Calculated properties

We ran r2SCAN+rVV10 on Al24Hf18.1O28.9N28.9 glass (remark: a learned potential made the glass) and found that its ion-clamped dielectric constant is 4.72 and its static relative permittivity is 17.8.

We ran r2SCAN+rVV10 on Si19.7La9.5Mg8.7O62.2 glass (remark: a learned potential made the glass) and found that its specific heat capacity in the harmonic approximation at 500 K is 0.679 kJ/(kg K) and its specific heat capacity in the harmonic approximation at 600 K is 0.712 kJ/(kg K).

When arsenic-tellurium-selenium glass (42 at.% As, 23 at.% Te and 35 at.% Se) is calculated with r2SCAN with HSE06's shift (remark: a learned potential made the glass; this method failed a lab check: Tauc gap, between like materials), the calculated optical band gap (Tauc) is 1.090 eV.

We ran r2SCAN+rVV10 on germanium-tellurium-selenium glass (50 at.% Ge, 33 at.% Te and 17 at.% Se) (remark: a learned potential made the glass; this method failed its lab check; its conductivities tend to be low) and found that its thermal conductivity at room temperature from Allen-Feldman theory is 0.186 W/(m K) and its thermal diffusivity D at room temperature is 0.133 mm²/s.

When Ta13Al12.3Zr8O66.8 glass is calculated with r2SCAN+rVV10 (remark: a learned potential made the glass), the ρ is 5.94 g/cm³.

When Sn19.4Zn8.1Si5.5In3.7O63.4 glass is calculated with r2SCAN+rVV10 (remark: a learned potential made the glass), the ρ is 5.84 g/cm³.

When Sn19.7Ga9.1Zn9.1O62.1 glass is calculated with r2SCAN+rVV10 (remark: a learned potential made the glass; this method failed its lab check; its conductivities tend to be low), the thermal conductivity at room temperature from Allen-Feldman theory is 0.815 W/(m K) and the thermal diffusivity D at room temperature is 0.319 mm²/s.

We ran DFT (r2SCAN) on amorphous Hf55Zr29Si16 oxide (remark: a learned potential made the glass) and found that its static relative permittivity is 17.686.

We ran r2SCAN+rVV10 on Si0.337C0.663:H glass (5 at.% H, density 2.462 g/cm³) (remark: a learned potential made the glass) and found that its Cahill-Pohl lower limit to the thermal conductivity at room temperature is 1.6 W/(m K), its high-temperature amorphous limit of thermal conductivity (Cahill–Pohl) is 2.4 W/(m K), its longitudinal sound velocity is 9.95 km/s and its S-wave velocity is 5.82 km/s.

When In16.9Zn16.9Mg11.9O54.2 glass is calculated with r2SCAN with HSE06's shift (remark: a learned potential made the glass), the refractive index (633 nm) is 2.021.

We ran r2SCAN+rVV10 on amorphous Ge35Se48Te17 (remark: a learned potential made the glass; this method failed its lab check; its conductivities tend to be low) and found that its thermal conductivity at 600 K from Allen-Feldman theory is 0.154 W/(m K).

When amorphous Co44Fe36P20 is calculated with DFT (r2SCAN) (remark: a learned potential made the glass), the ρ is 7.63 g/cm³.

When amorphous Ni56Si22W22 is calculated with DFT (r2SCAN) (remark: a learned potential made the glass), the ρ is 10.990 g/cm³, the average atomic coordination is 12.18, the average bond length d_avg is 2.564 Å and the formation energy E_f is -0.158 eV/atom.

We ran r2SCAN+rVV10 on ITO glass (Sn:In = 59:41) (remark: a learned potential made the glass) and found that its specific heat capacity in the harmonic approximation at 500 K is 0.429 kJ/(kg K) and its specific heat capacity in the harmonic approximation at 600 K is 0.443 kJ/(kg K).

When arsenic-selenium-sulfur glass (9 at.% As, 6 at.% Se and 85 at.% S) is calculated with r2SCAN with HSE06's shift (remark: a learned potential made the glass), the refractive index (1550 nm) is 2.162.

When Ta12.5Al10.2Hf10.2O67.1 glass is calculated with r2SCAN+rVV10 (remark: a learned potential made the glass), the ρ is 7.10 g/cm³.

When Zr23.4Sr14.9O61.7 glass is calculated with r2SCAN+rVV10 (remark: a learned potential made the glass), the Cahill-Pohl lower limit to the thermal conductivity at room temperature is 0.85 W/(m K), the high-temperature amorphous limit of thermal conductivity (Cahill–Pohl) is 0.94 W/(m K), the longitudinal sound velocity is 5.13 km/s and the S-wave velocity is 2.57 km/s.

When ITZO glass (In:Zn:Sn = 42:33:25) is calculated with r2SCAN+rVV10 (remark: a learned potential made the glass; this method failed its lab check; its conductivities tend to be low), the thermal conductivity at room temperature from Allen-Feldman theory is 0.803 W/(m K) and the thermal diffusivity D at room temperature is 0.313 mm²/s.

When Zn/Ge-doped TeO2 glass (18 cation % Zn and 5 cation % Ge) is calculated with r2SCAN+rVV10 (remark: a learned potential made the glass; this method failed its lab check; its conductivities tend to be low), the thermal conductivity at 600 K from Allen-Feldman theory is 0.566 W/(m K).

We ran r2SCAN+rVV10 on HZO glass (Hf:Zr = 90:10) (remark: a learned potential made the glass) and found that its Cahill-Pohl lower limit to the thermal conductivity at room temperature is 0.93 W/(m K), its high-temperature amorphous limit of thermal conductivity (Cahill–Pohl) is 1.0 W/(m K), its longitudinal sound velocity is 4.80 km/s and its S-wave velocity is 2.50 km/s.

When amorphous Si83Sr17 oxynitride with 19% N is calculated with DFT (r2SCAN) (remark: a learned potential made the glass), the energy of formation is -2.576 eV/atom.

We ran r2SCAN with HSE06's shift on amorphous Ti64Nb22Hf14 oxide (remark: a learned potential made the glass) and found that its calculated optical band gap (Tauc) is 4.129 eV and its refractive index (633 nm) is 2.331.

When amorphous Nb88Ti12 oxide is calculated with r2SCAN+rVV10 (remark: a learned potential made the glass), the average cation coordination number is 5.531, the average bond length d_avg is 1.954 Å and the formation energy E_f is -2.884 eV/atom.

We ran hybrid DFT (HSE06) on ytterbium on the zirconium site (YbZr) in ZrO2 glass (average over sites) (remark: this method failed its lab check; a learned potential made the glass) and found that its (0/-1) level relative to the valence band maximum is 0.94 eV, its (0/-1) level's depth below the conduction band minimum is 4.27 eV, its (-1/-2) level relative to the valence band maximum is 4.73 eV and its (-1/-2) level's depth below the conduction band minimum is 0.48 eV.